First-principles data

We ran r2SCAN on HfPt7Si2 (I4/mmm, tetragonal) and found that its states at Fermi level with spin-orbit coupling is 0.24 per eV per atom and its cohesive energy with spin-orbit coupling is 6.05 eV/atom. We ran r2SCAN on Y2IrGa3 (P6_3/mmc, hexagonal) and found that its states at Fermi level with spin-orbit coupling is 0.24 per eV per atom. When A15 Ta is calculated with r2SCAN, the states at Fermi level with spin-orbit coupling is 0.50 per eV per atom and the cohesive energy with spin-orbit coupling is 7.50 eV/atom. Measurements on Ta (phase not stated) find a cohesive energy of 782.5 kJ/mol (298 K, enthalpy of sublimation at 25 C). When Ti2FeCoIr2Ga2 (P-4m2, tetragonal) is calculated with r2SCAN, the states at Fermi level with spin-orbit coupling is 0.19 per eV per atom. When Pt2Cu2Zn7 (Imm2, orthorhombic) is calculated with r2SCAN, the states at Fermi level with spin-orbit coupling is 0.27 per eV per atom and the cohesive energy with spin-orbit coupling is 2.87 eV/atom. When Rb2Tl2Br5 (Ima2, orthorhombic) is calculated with r2SCAN+rVV10, the states at Fermi level with spin-orbit coupling is 0.12 per eV per atom. We ran r2SCAN on BaIr2Ga9 (P6/mmm, hexagonal) and found that its states at Fermi level with spin-orbit coupling is 0.14 per eV per atom. We ran r2SCAN on WIrP (Pnma, orthorhombic) and found that its states at Fermi level with spin-orbit coupling is 0.14 per eV per atom and its cohesive energy with spin-orbit coupling is 6.08 eV/atom. We ran r2SCAN on Ni6ZnSb (P-6m2) and found that its states at Fermi level with spin-orbit coupling is 0.64 per eV per atom. We ran r2SCAN on BaPuN2 (P6_3/mmc, hexagonal) and found that its states at Fermi level with spin-orbit coupling is 0.04 per eV per atom. We ran r2SCAN on TaSb2 (I4/mcm, tetragonal) and found that its states at Fermi level with spin-orbit coupling is 0.59 per eV per atom. We ran r2SCAN on Fe3PdSb8 (P2/m, monoclinic) and found that its states at Fermi level with spin-orbit coupling is 0.18 per eV per atom.